Simulation summary

CrTiZrN₃ (space group I4mm, #107), (110) surface, d_slab = 6.5 Å | DFT-PBEsol | surface energy per unit area: 1.28 J m-2
Ti2RuAu (space group P4/mmm), (110) surface, 4.3 Å film | DFT-HSE06 (remark: doubtful: it includes the strain energy of another functional's geometry) | surface energy per unit area: 1.78 J m-2
SrLaSi₄ (space group I4̄m2, #119), (100) surface, d_slab = 6.6 Å | r2SCAN+SOC (remark: doubtful: it includes the strain energy of another functional's geometry) | surface energy per unit area: 1.01 J m-2
CeCuAl (space group P-62m), (10-10) surface, 5.9 Å film | PET-OMat-S (machine-learned potential) | surface energy per unit area: 0.94 J m-2